DFT results

Pt adatom on free-standing single-layer 1H-MoS2 with a 21.8° tilt boundary of 5- and 7-fold rings containing S-S bonds was studied in rev-vdW-DF2 on r2SCAN+rVV10 geometries (remark: not checked against measurements; leaving the opening costs more), where its penetration barrier through the sheet from the landing site equals 0.96 eV and its trans-sheet penetration energy barrier measured from the deepest adsorption or binding site equals 1.60 eV. The bound F–vacancy pair, with the vacancy on the Nb site, in NbAl3 [I4/mmm] (F adjacent to 2 Al) was studied in r²SCAN (remark: not checked against measurements), where its interstitial F–vacancy binding energy without zero-point correction (positive = attractive) equals 2.38 eV and its Eb of interstitial F to the vacancy (with ZPE, Eb > 0 for attraction) equals 2.41 eV.